In experiments on DyOF (phase not stated), the density is 8.18 g/cm³. DyOF (P4/nmm) was studied in DFT-r2SCAN, where its crystal density equals 8.26 g/cm^3 and its decomposition energy ΔEd (compound minus competing phases) equals 17 meV per atom.

Experimentally, CaF2 (Fm-3m) has a cohesive energy of 1548 kJ/mol (enthalpy of atomization). Experimentally, CaF2 (fluorite, Fm-3m) has a density of 3.2 g/cm³ (colorless). Within r2SCAN+rVV10, hexagonal CaF2 (P-62m) is found to have a crystal density of 3.61 g/cm^3, a decomposition energy ΔEd (compound minus competing phases) of 33 meV per atom and an atomisation energy per atom of 5.59 eV/atom.

Within DFT-HSE06, tetragonal Ba4HfTi3O12 (I4mm) is found to have a crystal density of 6.69 g/cm^3 and a decomposition energy ΔEd (compound minus competing phases) of 8 meV per atom.

In the lab, MoN (phase not stated) shows a density of 9180 kg/m³. MoN (Pm-3m) was studied in DFT-PBEsol, where its crystal density equals 8.10 g/cm^3, its decomposition energy ΔEd (compound minus competing phases) equals 109 meV per atom and its total density of states (TDOS) at EF equals 0.41 per eV per atom.

Within r2SCAN+U, tetragonal Ba16LaCu7TaTe7O48 (P4/mmm) is found to have a crystal density of 6.85 g/cm^3 and a decomposition energy ΔEd (compound minus competing phases) of 29 meV per atom.

Within DFT-r2SCAN, triclinic Bi24O37 (P1) is found to have a crystal density of 8.91 g/cm^3 and a decomposition energy ΔEd (compound minus competing phases) of 17 meV per atom.

Within r2SCAN+rVV10, hexagonal LaPdSb (P63/mmc) is found to have a crystal density of 8.07 g/cm^3, a decomposition energy ΔEd (compound minus competing phases) of -95 meV per atom, an atomisation energy per atom of 5.09 eV/atom and a total density of states (TDOS) at EF of 0.18 per eV per atom.

Within DFT-r2SCAN, cubic TiSb (P213) is found to have a crystal density of 7.18 g/cm^3, a decomposition energy ΔEd (compound minus competing phases) of 34 meV per atom, an atomisation energy per atom of 4.15 eV/atom and a total density of states (TDOS) at EF of 0.53 per eV per atom.

tetragonal Cs2K2Mg3F10 (I4/mmm) was studied in r2SCAN+rVV10, where its crystal density equals 4.05 g/cm^3, its decomposition energy ΔEd (compound minus competing phases) equals 5 meV per atom and its atomisation energy per atom equals 4.57 eV/atom.

In the lab, Ni2MnGa (Fm-3m) shows a density of 8.1 g/cm³ (cubic austenite, single crystal, composition close to stoichiometric). Within DFT-PBEsol, cubic Ni2MnGa (Fm-3m) is found to have a crystal density of 8.63 g/cm^3 and a total density of states (TDOS) at EF of 0.64 per eV per atom.

Within DFT-r2SCAN, K5Mn2O8(O2)2 (P-1) is found to have a crystal density of 2.67 g/cm^3, a decomposition energy ΔEd (compound minus competing phases) of 19 meV per atom and an atomisation energy per atom of 3.83 eV/atom.

orthorhombic TiNb3Re2B4 (Amm2) was studied in DFT (LDA), where its crystal density equals 10.82 g/cm^3, its decomposition energy ΔEd (compound minus competing phases) equals -17 meV per atom and its total density of states (TDOS) at EF equals 0.33 per eV per atom.

Within DFT-r2SCAN, orthorhombic Ti3N2 (Immm) is found to have a crystal density of 5.03 g/cm^3, a decomposition energy ΔEd (compound minus competing phases) of 4 meV per atom, an atomisation energy per atom of 6.40 eV/atom and a total density of states (TDOS) at EF of 0.46 per eV per atom.

K2Pb2Ti2O7 (P-3) was studied in DFT-r2SCAN, where its crystal density equals 4.76 g/cm^3, its decomposition energy ΔEd (compound minus competing phases) equals -3 meV per atom and its atomisation energy per atom equals 5.22 eV/atom.

Within DFT-r2SCAN, Ti3Ir2C2 (R-3m) is found to have a crystal density of 10.69 g/cm^3, a decomposition energy ΔEd (compound minus competing phases) of 192 meV per atom, an atomisation energy per atom of 6.95 eV/atom and a total density of states (TDOS) at EF of 0.36 per eV per atom.

monoclinic SbAsO4 (P21/m) was studied in r2SCAN+D4, where its crystal density equals 4.88 g/cm^3 and its decomposition energy ΔEd (compound minus competing phases) equals 26 meV per atom.